SiH<sub>2</sub>F<sub>2</sub> on W(110) was studied in rev-vdW-DF2 (remark: this method missed its lab check on binding energies), where its harmonic free energy of adsorption at 10 Pa (200 °C) equals -1.04 eV, its harmonic free energy of adsorption at 10 Pa (300 °C) equals -0.79 eV and its harmonic free energy of adsorption at 10 Pa (400 °C) equals -0.54 eV.